Calculated properties

According to GGA-PBEsol, tetragonal La2CoO4 (I4/mmm) has a density of states within about 0.2 eV of the Fermi level of 0.306 states/eV per atom, a spin polarisation near the Fermi level of -73.02 % and a largest spin moment on one atom of 1.853 μB. Experimentally, La2CoO4 (Cmce) has an ordered moment of 2.9 μB (for Co).
According to GGA-PBEsol, AgCu2Sn (Amm2) (-0.75% biaxial strain in the (100) plane) has a density of states within about 0.2 eV of the Fermi level of 0.261 states/eV per atom and an energy relative to the unstrained cell of 1.020 meV/atom.